Computed values

Te on the Sb site (Te_Sb) (site 2 of 2) in a sheet of InSbSe (on 1 of 12 sublattice sites) was studied in HSE06 hybrid DFT (remark: doubtful: it includes the strain energy of another functional's geometry), where its substitution energy equals 0.8 eV.
A neutral Cd-on-Te antisite (Cd_Te) in Cd3S2Te (#186) (48-atom host supercell) was studied in MS2 (remark: doubtful), where its total spin magnetic moment of the cell equals 0.220 μB and its largest local magnetic moment (spin contribution) equals 0.020 μB.
Cu3Ni3Sb2 (#69) was studied in MACE-MPA-0 (machine-learned potential), where its B0 equals 130 GPa.
Al on the Cd site (Al_Cd) (site 2 of 3) in Cd3Cl3P (#6) (on 1 of 12 sublattice sites) was studied in DFT (PBEsol), where its substitution energy equals 0.0 eV.
The neutral Si vacancy (V_Si) (9-fold site) in Cu4Hf3Si4 (#12) (33-atom host supercell) was studied in r2SCAN meta-GGA, where its near-Fermi-level density of states (DOS, window half-width ≈ 0.4 eV) equals 0.364 states/eV per atom.
Within PET-OMat-S (machine-learned potential), CoGeLa2Si (#8) is found to have a B0 of 73 GPa.
Ti3Pt2PdZn2Al (Amm2) was studied in MACE-MPA-0 (machine-learned potential), where its modulus of rigidity (Hill average) equals 50.61 GPa, its VRH Young's modulus equals 135.9 GPa, its Poisson's ratio from the Hill-averaged bulk and shear moduli equals 0.342, its polycrystalline P-wave velocity equals 4.717 km s⁻¹, its transverse acoustic velocity vT in polycrystalline form equals 2.309 km s⁻¹ and its Debye temperature from elastic wave velocities equals 309.6 K.
The (100) surface of Ni4CuSn (C2/m) (11.5 Å film) was studied in DFT (PBEsol), where its E_surf equals 2.3 J/m2.
The (001) surface of YFe4Sn6 (I-42m) (9.4 Å film) was studied in HSE06 hybrid DFT, where its calculated band-gap energy equals 0.0 eV.
Within r2SCAN meta-GGA, NbP2Ta (#7) is found to have a shortest interatomic distance d_min of 2.529 Å.
Cd substituting for W in tetragonal WO3 (P4/ncc) (1 in 8) was studied in EV93, where its total spin magnetic moment of the cell equals 0.007 μB and its largest local magnetic moment (spin contribution) equals 0.001 μB.
Within PET-OMat-S (machine-learned potential), Sn substituting for As in a sheet of Co2AsTe2 (1 in 7) is found to have a substitution energy of 0.3 eV.